{"compound": "NaCl-type barium polonide", "method": "r2SCAN", "bulk modulus [GPa]": 28}
{"compound": "Pd7Sn8", "space_group": "P2/m", "method": "PET-MAD-S 1.6 (machine-learned potential)", "bulk modulus [GPa]": 85}
{"compound": "Cu2MnS4Si", "space_group": "I-42m", "method": "PBEsol", "bulk modulus [GPa]": 88}
{"compound": "F3Li2NaO3W", "space_group": "R3", "method": "PET-MAD-S 1.6 (machine-learned potential)", "bulk modulus [GPa]": 57}
{"compound": "RbLiCuAs", "space_group": "P21/m", "method": "PBEsol", "bulk modulus [GPa]": 25}
{"compound": "Pt5Sn2", "space_group": "P4/mmm", "method": "PBEsol", "bulk modulus [GPa]": 199}
{"compound": "LaNa2SbTe4", "space_group": "P2/m", "method": "PBEsol", "bulk modulus [GPa]": 30}
{"compound": "AcLaTl2TeSe3", "space_group": "Pm", "method": "r2SCAN", "bulk modulus [GPa]": 33}